Calculated properties

mono-F-terminated Ge(111), one F per top-layer Ge, etch step (*Ge)3GeF + Cl2(g) → (*Ge)2GeClF + *GeCl (Cl2 breaking the Ge-Ge back bond), surface unit cell of 1.25 nm²
functional: rev-vdW-DF2//r2SCAN+rVV10
remark: not checked against measurements
ΔE_rxn (separated reactants → product, most favourable site found): -0.44 eV

one Cl atom replacing one O atom in amorphous In-Ga-Zn oxide (In:Ga:Zn atomic ratio 5:1:6), site-averaged
functional: DD-PBE0 + transition-state theory with r2SCAN prefactors
remark: a learned potential made the glass; not checked against measurements; a lower hop is often missed; one hop doesn't show how mobile it is
log10 of the Cl jump frequency per second via the lowest-barrier path, q = +1, at 100 °C: -6.9
log10 of the Cl jump frequency per second via the lowest-barrier path, q = +1, at 250 °C: -1.2
log10 of the Cl jump frequency per second via the lowest-barrier path, q = +1, at 400 °C: 2.0

indium gallium oxide (amorphous, 2 In per 1 Ga), In atom (bonded to 6 O at 2.10 to 2.26 Å), pristine structure from quench run 4
functional: r2SCAN with semicore states
remark: such values missed their lab check, which had only other elements; a learned potential made the glass
C_Q(¹¹⁵In): -196 MHz

HfZrO4 (Pc), Al on Zr's site next to W on Hf's site, polar orthorhombic phase, Hf and Zr in alternate (001) planes, charge -2, spin 3/2, about C1 symmetry, nucleus: O with 1 Hf at 2.10 Å, 1 W at 2.10 Å and 1 Zr at 2.11 Å, 2.1 Å from the atom with the most spin
functional: r2SCAN on HSE06 geometries
N↑ − N↓ in the atom's Voronoi cell: 0.088 electrons

gaseous BBr3(thf), name: tribromo(tetrahydrofuran)boron
functional: CCSD(T)//ωB97X-D3(BJ)
remark: not checked against measurements
vertical IP: 9.42 eV
adiabatic ionization potential: 8.97 eV
AEA to a weakly bound anionic complex of fragments: 0.38 eV
vertical detachment energy of the anion (weakly bound fragments): 2.06 eV

zero-bias MIM junction of FE HfO2(111) (Pca2_1) with Ru(0001) on both sides, 6 cation planes thick, hcp Ru strained to fit the film, abrupt single-domain model, polarization counted from cubic fluorite, with 1/2 O removed and 1/2 F added for each outermost cation at its top interface, polarized away from the top interface
functional: r2SCAN+rVV10
remark: not checked against measurements
change in electron barrier height at the top interface relative to the stoichiometric interface: -0.25 eV

near-interface V_Ga, fully strained (pseudomorphic) Al0.25Ga0.75N on GaN(0001), 1.6 Å into the Al0.25Ga0.75N from interface 1, the Ga face, (0001), of GaN against Al0.25Ga0.75N, at a site bonded to 4 N, Fermi level at the VBM of GaN, against α-Ga
functional: DFT-HSE06
remark: one site in one model; a hybrid's energy for a metal is a doubtful reference; not checked against measurements
ΔH_f (q = 0): 7.82 eV
ΔH_f (q = -1): 9.21 eV
ΔH_f (q = -2): 10.94 eV
ΔH_f (q = -3): 13.16 eV

monoclinic Ga2O3, substitutional K impurity at the Ga site (K_{Ga}), on Ga bonded to 6 O at 2.00 Å on average, magnetization 1 μB per cell at charge -1 and 0 μB per cell at charge -2
functional: DD-r2SCAN
remark: one charge is never the lowest (negative U); such values missed their lab check
vertical emission energy for radiative electron capture at charge state -1: 1.78 eV
vertical photoionization energy for electron emission from charge state -2: 4.40 eV

GaN, F-Fe pair (F_{N}–Fe_{Ga}), charge +1, spin 2, about Cs symmetry, nucleus: F with 3 Ga at 2.09 to 2.14 Å, part of the defect, 2.68 Å from the atom with the most spin
functional: PBEsol on HSE06 geometries
remark: in a test radical the isotropic part was over 25% off the all-electron value
a_iso(¹⁹F): -58.4 MHz
¹⁹F axial hyperfine parameter (A∥ − a_iso)/2: 2.54 MHz

normal spinel MgAl2O4, substitutional Nb impurity at the Al site (Nb_{Al})
functional: DD-RSH-CAM
distance between Nb and its nearest neighbor O in the -1 charge state: 2.18 Å
magnitude of the Nb displacement from its lattice site for defect charge -1: 0.00 Å

La2Si2O7 with an amorphous structure, one N2 molecule, site of lowest insertion energy in one supercell, nearest atom of the unperturbed glass 1.54 Å from its center, tightest contact N–La 2.73 Å, thermal motion neglected
functional: r2SCAN+rVV10
remark: a learned potential made the glass; bonds of the glass change
rigid-host harmonic ω_max of the guest: 2510 1/cm
2nd highest guest harmonic frequency in the frozen-host approximation: 250 1/cm
3rd highest harmonic eigenfrequency of the guest with the glass immobilised: 220 1/cm
harmonic wavenumber ν̃ of the 4th highest guest mode in a rigid glass matrix: 190 1/cm
harmonic wavenumber ν̃ of the 5th highest guest mode in a rigid glass matrix: 140 1/cm
harmonic wavenumber ν̃ of the 6th highest guest mode in a rigid glass matrix: 130 1/cm

Mo3Al (#223), free-standing 0.97 nm diameter [100] nanowire, 24-atom Al6Mo18 repeat unit, axial transport at 300 K
functional: PBEsol on rescaled r2SCAN geometries
remark: not checked against measurements; functionals differ widely on its moments
G_ball: 6.22 G₀
ballistic conductance per unit cross-sectional area: 0.664 ×10¹⁵ S/m²
ballistic conductance per unit area normalised by its bulk value: 1.19
conductivity normalised by its bulk value at the same constant τ: 0.809
ratio of majority-spin to total ballistic conductance: 58 %

zero-bias MIM junction of FE Hf0.5Zr0.5O2(001) (Pca2_1) with Mo(110) on both sides, 8 cation planes thick, ordered alloy, bcc Mo strained to fit the film, single domain, polarization counted from cubic fluorite, with In in place of all the outermost cations and 1/2 O removed for each outermost cation at its top interface, at the top electrode
functional: LDA on r2SCAN+rVV10 geometries
remark: the same calculation in r2SCAN+rVV10 missed its lab check; an interface reacted; includes any change in the interface's bonding
n-type Schottky barrier for P away from the electrode relative to P toward it: 0.92 eV

indium zinc oxide (amorphous, 2 In per 1 Zn), O atom (bonded to 1 In and 2 Zn; 3.65 Å from the defect) at an O vacancy with one H 3.8 Å away (charge -1; as H on metal; the missing O was bonded to 3 In and 1 Zn; the metals nearest to the vacant site are Zn at 1.8 Å, In at 1.8 Å, In at 2.2 Å, Zn at 2.9 Å and In at 3.2 Å)
functional: HSE06 on r2SCAN geometries
remark: such values missed their lab check; a learned potential made the glass; it may ionize in a larger cell; metals trap two of the electrons, and in HSE06 such forms are almost never as stable as charge +1
¹⁷O quadrupole coupling C_Q (eQV_zz/h): 3.98 MHz

rocksalt PbSe (#225), substitutional Sb impurity at the Se site (Sb_{Se})
functional: r2SCAN+rVV10
distance between Sb and its nearest neighbor Pb in the -1 charge state: 2.98 Å
magnitude of the Sb displacement from its lattice site for defect charge -1: 0.05 Å

Ru(CH2CHCH2)2(cod) adsorbed on Ru(0001) precovered with 7.5 NH per nm², 1.59 nm² cell, cod: 1,5-cyclooctadiene
functional: optB88-vdW//rev-vdW-DF2
remark: the same calculation in rev-vdW-DF2 missed its lab check on clean surfaces; the layer has a lower arrangement that the search missed
ΔE_ads (negative for stable adsorption): -1.06 eV